- P63mc GaN containing 1.2×10²¹ cm⁻³ of Be_Ga substitutional defects (2.78% of Ga sites), periodic dopants in charge state q = 0, undoped lattice parameters from r2SCAN, w/o SOC: LAK on r2SCAN geometries (remark: the same calculation in HSE06 missed its lab check) optical effective mass along c (undoped host with as many holes in rigid bands) 1.47 m_e, optical effective mass perpendicular to c (undoped host with as many holes in rigid bands) 1.45 m_e
- gas-phase dissociation SiF2(NMe2) → SiF(NMe2) + F: B2GP-PLYP-D3(BJ)//ωB97X-D3(BJ) (remark: not checked against measurements) bond dissociation energy at 0 K 4.48 eV
- gas-phase reaction CH3CH(CH3)NC(CH3)NC(CH3)CH3 → CH3C(CH3)NC(CH3)NH + CH3CHCH2: PBE0-D3(BJ) (remark: not checked against measurements) reaction enthalpy at 298 K 91.3 kJ/mol, reaction entropy at 298 K and 1 bar 182 J/(mol K)
- HI adsorbate on the N/Ti-terminated TiN(100) facet: optB88-vdW//rev-vdW-DF2 (remark: the same calculation in rev-vdW-DF2 missed its lab check on binding energies) harmonic free energy of adsorption at 10 Pa (200 °C) 0.63 eV, harmonic free energy of adsorption at 10 Pa (300 °C) 0.84 eV, harmonic free energy of adsorption at 10 Pa (400 °C) 1.05 eV
- NO adlayer on the Ni-terminated δ-Ni$_2$Si(100) surface (lattice parameters b < a < c), supercell area of 1.05 nm²: rev-vdW-DF2 (remark: the surface itself rearranges) work function (11.5 per nm²) 5.97 eV, mean Bader charge per adsorbate (11.5 per nm²) -0.53 e, work function (13.4 per nm²) 5.62 eV, mean Bader charge per adsorbate (13.4 per nm²) -0.51 e
- Cl-substituted hydroxylated α-Al$_2$O$_3$(0001), initially 15.3 bridging OH per nm², with 10.2 per nm² of them replaced by Cl, removal of one surface atom as AlCl3(g), 1.37 nm² supercell: rev-vdW-DF2//r2SCAN+rVV10 (remark: not checked against measurements; a rebuilt layer, which a real surface needn't reach; an upper bound) removal energy (at the easiest site found, with any ligands taken from the surface) 1.24 eV
- amorphous SiO$_2$ with a methylated surface, used as a model of SiOCH, having 2.8 Si-CH$_3$ and 1.4 OH per square nanometer, reaction O-[C3H9Si]* + RuCp2 → O-Ru(C5H5)* + [C3H9Si]C5H5 (RuCp2 = bis(cyclopentadienyl)ruthenium) at a full inhibitor layer of (dimethylamino)trimethylsilane (bound by SiMe3(NMe2) + H* → SiC3H9* + C2H7N; 0.7 per nm²), 1.45 nm² slab cell, gas phase at 10 Pa: transition-state theory on HSE06-D3(BJ)//r2SCAN+rVV10 (remark: not checked against measurements; a higher saddle may lie on the way; from a constrained structure, not a true saddle; one patch of a glass that a learned potential made; the slab may have a lower form; with estimated vibrations) log10 of the net rate per site in s⁻¹, ignoring competing reactions (150 °C) -38.0, log10 of the net rate per site in s⁻¹, ignoring competing reactions (250 °C) -30.8, log10 of the net rate per site in s⁻¹, ignoring competing reactions (350 °C) -25.9
- zirconium beryllium silicide ZrBeSi in P6$_3$/mmc, r2SCAN-optimized geometry: DFT-PBEsol product ρλ of resistivity and mean free path (constant mean free path, along a) 42.8 ×10⁻¹⁶ Ω m², product ρλ of resistivity and mean free path (constant mean free path, along c) 38.5 ×10⁻¹⁶ Ω m², product ρλ of resistivity and mean free path (constant mean free path, from the conductivity's mean over directions) 41.3 ×10⁻¹⁶ Ω m²